Calculated properties

We ran r2SCAN meta-GGA on Ni$_{6}$SrGe$_{4}$ (P$\bar{6}$m2, no. 187) and found that its mean Bader effective charge Q$_{B}$ of Sr is 1.30 e, its mean Bader effective charge Q$_{B}$ of Ni is -0.13 e and its mean Bader effective charge Q$_{B}$ of Ge is -0.13 e.
We ran r²SCAN+rVV10 on V$_{2}$O$_{5}$ (P1, no. 1) and found that its mean Bader effective charge Q$_{B}$ of V is 2.28 e and its mean Bader effective charge Q$_{B}$ of O is -0.91 e.
When SnAg (P6$_{3}$/mmc, no. 194) is calculated with r2SCAN meta-GGA, the mean Bader effective charge Q$_{B}$ of Ag is -0.32 e and the mean Bader effective charge Q$_{B}$ of Sn is 0.32 e.
We ran r2SCAN meta-GGA on ZrTaP$_{3}$O$_{12}$ (R3c, no. 161) and found that its mean Bader effective charge Q$_{B}$ of Zr is 2.84 e, its mean Bader effective charge Q$_{B}$ of Ta is 3.18 e, its mean Bader effective charge Q$_{B}$ of P is 3.93 e and its mean Bader effective charge Q$_{B}$ of O is -1.48 e.
We ran r²SCAN+rVV10 on ordered TlTe$_{0.5}$S$_{1.5}$ (Pnma, no. 62) and found that its mean Bader effective charge Q$_{B}$ of Tl is 0.62 e, its mean Bader effective charge Q$_{B}$ of Te is 1.17 e and its mean Bader effective charge Q$_{B}$ of S is -0.80 e.
We ran r2SCAN meta-GGA on Mn$_{2}$CuSe$_{2}$S$_{2}$ (F$\bar{4}$3m, no. 216) and found that its mean Bader effective charge Q$_{B}$ of Cu is 0.55 e, its mean Bader effective charge Q$_{B}$ of Mn is 1.26 e, its mean Bader effective charge Q$_{B}$ of Se is -0.65 e and its mean Bader effective charge Q$_{B}$ of S is -0.89 e.
We ran r²SCAN+rVV10 on CsBiCuBr5 (C2/c) and found that its mean Bader effective charge Q$_{B}$ of Cs is 0.85 e, its mean Bader effective charge Q$_{B}$ of Bi is 1.48 e, its mean Bader effective charge Q$_{B}$ of Cu is 0.58 e and its mean Bader effective charge Q$_{B}$ of Br is -0.58 e.
When W$_{5}$V$_{4}$Ta (P4/mmm, no. 123) is calculated with r2SCAN meta-GGA, the mean Bader effective charge Q$_{B}$ of Ta is 0.65 e, the mean Bader effective charge Q$_{B}$ of V is 0.74 e and the mean Bader effective charge Q$_{B}$ of W is -0.72 e.
When Ir$_{7}$Ru$_{3}$ (C2/m, no. 12) is calculated with r2SCAN meta-GGA, the mean Bader effective charge Q$_{B}$ of Ru is 0.33 e and the mean Bader effective charge Q$_{B}$ of Ir is -0.14 e.
When Ga$_{2}$MgCa (Pnma, no. 62) is calculated with r2SCAN meta-GGA, the mean Bader effective charge Q$_{B}$ of Ca is 1.39 e, the mean Bader effective charge Q$_{B}$ of Mg is 1.42 e and the mean Bader effective charge Q$_{B}$ of Ga is -1.40 e.
When SnPdZr$_{4}$ (P4/mcc, no. 124) is calculated with r2SCAN meta-GGA, the mean Bader effective charge Q$_{B}$ of Zr is 0.82 e, the mean Bader effective charge Q$_{B}$ of Pd is -1.81 e and the mean Bader effective charge Q$_{B}$ of Sn is -1.48 e.
We ran r2SCAN meta-GGA on AlIr$_{4}$Y$_{2}$Ge$_{3}$ (P$\bar{4}$m2, no. 115) and found that its mean Bader effective charge Q$_{B}$ of Y is 1.84 e, its mean Bader effective charge Q$_{B}$ of Ir is -1.59 e, its mean Bader effective charge Q$_{B}$ of Al is 1.97 e and its mean Bader effective charge Q$_{B}$ of Ge is 0.24 e.